First-principles data

When the (001) surface of Rh4Ni [Immm] (19.7 Å film) is calculated with DFT (r2SCAN), the density of states within about 0.2 eV of the Fermi energy is 1.700 states/eV per atom. We ran DFT (LDA) on Al5Pd6 [Immm, no. 71] and found that its density of states within about 0.4 eV of the Fermi energy is 0.372 states/eV per atom. When a (100) film of MgPtIn (about 14 Å thick, with Sn for the outermost In) is calculated with hybrid DFT (HSE06), the computed Eg is 0.0 eV. We ran DFT (r2SCAN) on CsCOF3 [P2_1/c, no. 14] and found that its E_form is -2.2 eV/atom. We ran DFT (r2SCAN) on NdIrSi3 [I4mm] (remark: doubtful: it includes the strain energy of another functional's geometry) and found that its E_form is -0.9 eV/atom. We ran hybrid DFT (HSE06) on a neutral Pt vacancy (4-fold site) in Ca2Pt3AgGe4 [P-4m2] (30-atom cell) and found that its density of states within about 0.4 eV of the Fermi energy is 0.363 states/eV per atom. When ZrCu2Na2S4(010) surface [C2/m, no. 12] (5.5 Å film) is calculated with AM05, the IP is 3.6 eV. We ran SOGGA on MoRbPO5Cl(100) surface [P4/nmm, no. 129] (6.5 Å film) and found that its highest spin moment of any atom is 0.830 μ_B.